Calculated properties

At the r²SCAN+rVV10 level, an unsupported 6-cation-layer HfO2 (-111) slab cleaved from the monoclinic P21/c phase (bare, doped with 1 Zr for Hf per 44 Å² cell, dopants in the outermost cation layer) (remark: not checked against measurements; the k-mesh can miss a band edge) shows an ionisation energy (face near the dopants) of 6.80 eV, an ionisation energy (far face) of 6.85 eV, an electron affinity (face near the dopants) of 2.61 eV, an electron affinity (far face) of 2.66 eV and a calculated band gap (counting any surface states) of 4.19 eV. At the r2SCAN level, the β-Ga2O3 twin boundary with twin plane (-111) (remark: from thin grains and few k-points, so it can be tenths of an eV off) shows a highest occupied level relative to the bulk valence band maximum of 0.16 eV and a lowest empty level relative to the bulk conduction band minimum of -0.22 eV. According to B2GP-PLYP-D3(BJ)//ωB97X-D3(BJ), the gas-phase dissociative ionization e⁻ + Ti(OiPr)2 → Ti(OiPr)⁺ + OiPr + 2 e⁻ (remark: not checked against measurements) has a thermochemical threshold energy at 0 K of 11.04 eV. According to r2SCAN, an O atom (bonded to 1 In, 1 Ga and 1 Zn; 2.97 Å from the defect) at interstitial H (charge -1; as H on metal; nearest metals Zn at 1.8 Å, In at 1.9 Å, Zn at 2.8 Å, Ga at 3.0 Å and Zn at 3.2 Å) in amorphous phase of In-Ga-Zn-O with 1:2:1 cation stoichiometry (remark: not checked against measurements; a learned potential made the glass; usually not the lowest form at this charge; includes a lasting rearrangement of the glass; without the cell's charged background, about 0.2 eV higher per unit of positive charge; with the core hole its sign may differ) has an initial-state O 1s binding-energy shift (relative to its element's mean in the defect-free film) of -0.15 eV and an initial-state O 1s binding-energy shift (relative to the same atom without the defect) of 0.02 eV.